Calculated properties

At the r²SCAN level, Sc5ZrCu4 (P4/mmm, tetragonal) shows an average volume per atom of 18.3 Å3/atom.